compound  system  method  remark  Ea relative to separately adsorbed reactants [eV]
surface step TaF₅* + H* ⟶ TaF₄* + HF* on Al₃Ta(110) terminated by Al  -  RPBE//rev-vdW-DF2  the saddle has no imaginary mode on a rigid slab  1.63
reaction N(CH3)2* + N2H4* → HN(CH3)2* + NH2NH* on Mo/N-terminated β-Mo2N(001)  -  optB88-vdW//rev-vdW-DF2  the same calculation in rev-vdW-DF2 missed its lab check; a lower minimum lies just before the saddle; the top lies below the separated reactants or products  -0.22
step SiF* + H* → HF* + Si* on the (110) facet of Mo  -  optB88-vdW//rev-vdW-DF2  the same calculation in rev-vdW-DF2 missed its lab check  2.60
acac(ads) + N2H4(ads) → Hacac(ads) + NH2NH(ads) on Ru(0001)  Hacac: acetylacetone (enol), acac: acetylacetonate  RPBE//rev-vdW-DF2  close to its periodic image, so may depend on the cell's size; a lower minimum lies just before the saddle  0.25
reaction dmap* + CH3OH* → Hdmap* + CH3O* on Ni(111)  Hdmap: 1-dimethylamino-2-propanol, dmap: 1-dimethylamino-2-propoxide  RPBE//rev-vdW-DF2  -  0.54
WCl₆ + Si → WCl₅ + SiCl reaction with all species adsorbed on W(110)  -  optB88-vdW//rev-vdW-DF2  the same calculation in rev-vdW-DF2 missed its lab check; the path may rise further; only an estimate, as no saddle converged  0.21
Ti(NH)F₃* + H* → Ti(NH)F₂* + HF* on TiN(100) (N/Ti termination)  -  rev-vdW-DF2  this method missed its lab check; freeing the products takes more than this barrier; only an estimate, as no saddle converged; a reactant or product has no intact minimum  1.64
surface step AlH₃Cl* + TiCl₃* → TiHCl₃* + AlH₂Cl* on the aluminum-terminated (110) face of Al₃Ti  -  r2SCAN+rVV10//rev-vdW-DF2  the same calculation in rev-vdW-DF2 missed its lab check; may include the slab's own magnetism; the saddle is only one stage's, and another may be higher; DFT didn't follow the whole path  0.75